Within HSE06 ΔSCF on r2SCAN+rVV10 geometries, a surface Zn atom (bonded to H and 3 O; 1.6 Å below the adsorbate-free surface's top heavy atom) beside intact adsorbed SiH3(NiPr2) on clean amorphous InGaZnO4 surface (coverage 0.86 per nm²) (remark: its lab check passed, but had no case like this; one small patch, and a learned potential made the glass; partly dissociated, with a bond stretched by over 18%; at best metastable, as a reacted form is lower; a bond of the surface opens) is found to have a Zn 2p3/2 BE shift from the substrate signal of 0.07 eV.
Within HISS, a tin–magnesium defect pair (Sn_{Si}–Mg_{Si}) in α-quartz SiO2 (net spin 2 μB at charge +2 and 1 μB at charge +1, in a metastable form at charge +1) (remark: it has rearranged away from the named sites; the same atoms are lower as another defect; this method missed its lab check) is found to have a (+2/+1) double donor level above the valence band of 1.03 eV and a (+2/+1) double donor level below the conduction band of 7.94 eV.